Simulation summary

ordered Mg0.5Cd0.5S0.5Se0.5 in Pmm2 | PBEsol+D3(BJ) | calculated band gap 1.59 eV
In3Ga4P5As2 in Cm, neutral As-on-Ga antisite (site 2 of 4), 28-atom cell, from the pure elements | r²SCAN+D4 | ΔE_f 2.55 eV